Crystal  Case  Functional  Remark  Thermodynamic threshold (T = 0 K) [eV]
gas-phase dissociative ionization e⁻ + Zn(SMe) → Zn + SMe⁺ (rearranged) + 2 e⁻  -  PBE0-D3(BJ)//ωB97X-D3(BJ)  not checked against measurements  9.02
the gas-phase dissociative electron attachment e⁻ + Zr(OMe)4(NHMe2) → Zr(OMe)4⁻ + HNMe2  -  B2GP-PLYP-D3(BJ)//ωB97X-D3(BJ)  not checked against measurements  1.37
gas-phase dissociative electron attachment e⁻ + Sb(SMe)3 → Sb(SMe)2 + SMe⁻  -  CCSD(T)//ωB97X-D3(BJ)  not checked against measurements  0.64
gas-phase dissociative ionization e⁻ + PtCl2(tmeda) → PtCl2 + tmeda⁺ + 2 e⁻  tmeda: tetramethylethylenediamine  r²SCAN-D4//ωB97X-D3(BJ)  not checked against measurements  9.70
gas-phase dissociative ionization e⁻ + As(OH)(OiPr)2 → As(OH)(OiPr) + OiPr⁺ (rearranged) + 2 e⁻  -  r²SCAN-D4//ωB97X-D3(BJ)  not checked against measurements  8.94
gas-phase dissociative ionization e⁻ + Hf(OMe)4(PMe3) → Hf(OMe)4⁺ + PMe3 + 2 e⁻  -  r²SCAN-D4//ωB97X-D3(BJ)  not checked against measurements  9.26
gas-phase dissociative electron attachment e⁻ + Hf(NMe2)3(OAc) → Hf(NMe2)3⁻ + OAc  -  r²SCAN-D4//ωB97X-D3(BJ)  not checked against measurements  5.40
gas-phase ion-pair formation e⁻ + Co(SiH3)(CO)4 → Co(SiH3)(CO)3⁻ (rearranged) + CO⁺ + e⁻  -  r²SCAN-D4//ωB97X-D3(BJ)  not checked against measurements; the double hybrid and the other functionals disagree  13.23
gas-phase ion-pair formation e⁻ + TeMe(NEt2) → Te(NEt2)⁺ + CH3⁻ + e⁻  -  CCSD(T)//ωB97X-D3(BJ)  not checked against measurements; a ground state's spin is unsure  9.19
gas-phase dissociative electron attachment e⁻ + Mg(SiMe3)Cl → MgCl + SiMe3⁻  -  PBE0-D3(BJ)//ωB97X-D3(BJ)  not checked against measurements  1.60
gas-phase dissociative electron attachment e⁻ + RhCp(NCMe) → RhCp⁻ + MeCN  NCMe: acetonitrile  B2GP-PLYP-D3(BJ)//ωB97X-D3(BJ)  not checked against measurements  1.29
gas-phase ion-pair formation e⁻ + guan → (CH3)2CHNCNCH(CH3)2⁻ + NMe2⁺ (rearranged) + e⁻  parent molecule: the neutral radical of the N,N'-diisopropyl-2-dimethylamidoguanidinato ligand  B2GP-PLYP-D3(BJ)//ωB97X-D3(BJ)  not checked against measurements  6.79